crystal & space group & case & functional & remark & formation energy E_f [eV] \\
\hline
gamma′-Ni3Al & No. 221 & neutral Ni-site vacancy (V_{Ni}), Ni-rich & DFT (r2SCAN) & - & 1.87 \\
Zr3SiC & Cmcm & neutral C vacancy, C-rich & DFT (r2SCAN) & - & 2.44 \\
Ba3MoN4 & Pbca & neutral N vacancy, site 8c at 0.07 0.02 0.35, N-rich & DFT (r2SCAN) & - & 2.90 \\
C10H14Cl4CoN4 & No. 15 & neutral Cl-site vacancy (V_{Cl}), site 8f at 0.1 0.05 0.63, Cl-rich & r2SCAN+rVV10 & - & 3.51 \\
Ag2GeO3 & P212121 & neutral Ag vacancy, site 4a at 0.02 0.1 0.27, Ag-rich & DFT (r2SCAN) & - & 0.91 \\
CaAl2SiO6 & Cc & neutral Al vacancy, site 4a at 0.01 0.41 0.52, Al-rich & DFT (r2SCAN) & - & 12.82 \\
U3Ir3Sb4 & No. 220 & neutral Sb-site vacancy (V_{Sb}), Sb-rich & DFT (r2SCAN) & Another defect let the crystal relax to a form that is 4 meV per atom lower, so the crystal may be unstable, though in a metal so small a gain may come from the sampling of k-points & 2.34 \\
SrCu2O3 & No. 65 & neutral Cu-site vacancy (V_{Cu}), Cu-rich & DFT (r2SCAN) & - & 2.01 \\
YRu2Si2 & No. 139 & neutral Y-site vacancy (V_{Y}), Y-rich & DFT (r2SCAN) & - & 5.09 \\
Ba4BiInO8 & No. 65 & neutral O-site vacancy (V_{O}), site 8o at 0.25 0 0.24, O-rich & DFT (r2SCAN) & - & 2.55 \\
B20 FeGe & - & neutral Fe-site vacancy (V_{Fe}), Fe-rich & DFT (r2SCAN) & - & 0.40 \\
Sr2Fe3O3Se2 & No. 55 & neutral Sr-site vacancy (V_{Sr}), Sr-rich & DFT (r2SCAN) & - & 3.93 \\